Simulation summary

1. hydroxylated, reconstructed tetragonal SrTiO3(001) with a SrO termination, twofold Sr-bridging OH and lattice OH, following replacement of 3.3 OH per nm² by Cl, reaction OH(surface) + 1/2 Cl2(g) → Cl(surface) + 1/2 O2(g) + 1/2 H2(g), 1.21 nm² cell: HSE06//r2SCAN+rVV10 (remark: not checked against measurements) mean reaction energy (from zero up to this coverage) 0.66 eV
2. AlN(0001) with three F for every four top Al atoms, after adsorption of 2.0 HF per nm², reaction HF(g) → HF(surface, split or whole), 1.00 nm² cell: HSE06//r2SCAN+rVV10 (remark: not checked against measurements; a rebuilt layer, which a real surface needn't reach; the polar slab has an unscreened field) mean reaction energy (from zero up to this coverage) -1.83 eV, mean reaction energy (from 1.0 per nm² up to this coverage) -2.14 eV
3. initially unpassivated ZrN(100) with fluorine adsorbed to an areal density of 7.2 atoms/nm², reaction HF(g) → F(surface) + 1/2 H2(g), 0.84 nm² cell: RPBE//r2SCAN+rVV10 (remark: not checked against measurements) mean reaction energy (from zero up to this coverage) -1.74 eV
4. initially unpassivated NbN(100) with hydrogen adsorbed to an areal density of 7.7 atoms/nm², reaction 1/2 H2(g) → H(surface), 0.78 nm² cell: rev-vdW-DF2//r2SCAN+rVV10 (remark: not checked against measurements; a rebuilt layer, which a real surface needn't reach) mean reaction energy (from zero up to this coverage) -0.04 eV, mean reaction energy (from 5.2 per nm² up to this coverage) -0.13 eV
5. rearranged bare C54-TiSi2(001) carrying 3.8 adsorbed N per nm², reaction NH3(g) → N(surface) + 3/2 H2(g), 1.57 nm² cell: RPBE//r2SCAN+rVV10 (remark: not checked against measurements; a rebuilt layer, which a real surface needn't reach) mean reaction energy (from zero up to this coverage) -0.25 eV
6. ruthenium (10-10) surface, bare before adsorption, with 13.1 × 10¹⁴ I atoms/cm² adsorbed, reaction I(g) → I(surface), 0.92 nm² cell: r2SCAN+rVV10 (remark: this method missed its lab check; a rebuilt layer, which a real surface needn't reach; its electronic state is in doubt; r2SCAN+rVV10's magnetism here may be an artefact) mean reaction energy (from zero up to this coverage) -2.41 eV
7. niobium (110) surface, bare before adsorption, with 26.1 × 10¹⁴ F atoms/cm² adsorbed, reaction 1/2 F2(g) → F(surface), 0.92 nm² cell: RPBE//r2SCAN+rVV10 (remark: r2SCAN+rVV10 missed its lab check; a rebuilt layer, which a real surface needn't reach) mean reaction energy (from zero up to this coverage) -3.85 eV, mean reaction energy (from 19.5 per nm² up to this coverage) -3.42 eV
8. Si(100)-(2×1), with one Br on each dimer atom, after replacing 1.7 Br per nm² by F, reaction Br(surface) + HF(g) → F(surface) + HBr(g), 1.18 nm² cell: RPBE//r2SCAN+rVV10 (remark: r2SCAN+rVV10 missed its lab check on metals) mean reaction energy (from zero up to this coverage) -0.38 eV, mean reaction energy (from 0.8 per nm² up to this coverage) -0.37 eV
9. initially bare cubic TaN(100), after adsorbing 10.4 O per nm², reaction H2O(g) → O(surface) + H2(g), 0.77 nm² cell: r2SCAN+rVV10 (remark: not checked against measurements; a lower structure may exist; a rebuilt layer, which a real surface needn't reach; r2SCAN+rVV10's magnetism here may be an artefact; the slab may be too thin; the starting surface has a lower form) mean reaction energy (from zero up to this coverage) -2.07 eV
10. initially unpassivated NiAl(110) with nitrogen adsorbed to an areal density of 13.0 atoms/nm², reaction 1/2 N2(g) → N(surface), 0.92 nm² cell: rev-vdW-DF2//r2SCAN+rVV10 (remark: r2SCAN+rVV10 missed its lab check; a rebuilt layer, which a real surface needn't reach; its electronic state is in doubt; r2SCAN+rVV10's magnetism here may be an artefact) mean reaction energy (from zero up to this coverage) -0.67 eV, mean reaction energy (from 8.7 per nm² up to this coverage) -0.94 eV
11. hydroxyl-terminated monoclinic ZrO2(001) with 7.5 bridging OH/nm², loaded with 7.5 HF/nm², reaction HF(g) → HF(surface, split or whole), 1.07 nm² cell: HSE06//r2SCAN+rVV10 (remark: not checked against measurements; a rebuilt layer, which a real surface needn't reach) mean reaction energy (from zero up to this coverage) -1.17 eV, mean reaction energy (from 5.6 per nm² up to this coverage) -0.98 eV
12. initially bare Mo(100), after adsorbing 2.5 H per nm², reaction 1/2 H2(g) → H(surface), 0.79 nm² cell: RPBE//r2SCAN+rVV10 (remark: r2SCAN+rVV10 missed its lab check; r2SCAN+rVV10's magnetism here may be an artefact) mean reaction energy (from zero up to this coverage) -0.64 eV, mean reaction energy (from 1.3 per nm² up to this coverage) -0.66 eV
13. rhodium (100) surface, bare before adsorption, with 7.0 × 10¹⁴ Br atoms/cm² adsorbed, reaction HBr(g) → Br(surface) + 1/2 H2(g), 1.15 nm² cell: rev-vdW-DF2//r2SCAN+rVV10 (remark: r2SCAN+rVV10 missed its lab check; its electronic state is in doubt; r2SCAN+rVV10's magnetism here may be an artefact) mean reaction energy (from zero up to this coverage) -1.63 eV
14. hydroxylated MgO(111) with 9.8 of its 13.1 bridging OH groups per nm² replaced by Br, reaction OH(surface) + 1/2 Br2(g) → Br(surface) + 1/2 O2(g) + 1/2 H2(g), 0.92 nm² cell: RPBE//r2SCAN+rVV10 (remark: not checked against measurements; a rebuilt layer, which a real surface needn't reach) mean reaction energy (from zero up to this coverage) 2.07 eV
15. Ge(100)-(2×1):Cl (one Cl per dimer atom) with 18.8 O per nm² adsorbed, reaction 1/2 O2(g) → O(surface), 1.28 nm² cell: HSE06//r2SCAN+rVV10 (remark: r2SCAN+rVV10 missed its lab check on metals; a rebuilt layer, which a real surface needn't reach) mean reaction energy (from zero up to this coverage) -2.37 eV, mean reaction energy (from 12.5 per nm² up to this coverage) -2.34 eV
16. initially unpassivated InP(110) with oxygen adsorbed to an areal density of 4.1 atoms/nm², reaction 1/2 O2(g) → O(surface), 1.47 nm² cell: rev-vdW-DF2//r2SCAN+rVV10 (remark: r2SCAN+rVV10 missed its lab check on metals; a rebuilt layer, which a real surface needn't reach) mean reaction energy (from zero up to this coverage) -2.97 eV, mean reaction energy (from 2.0 per nm² up to this coverage) -3.15 eV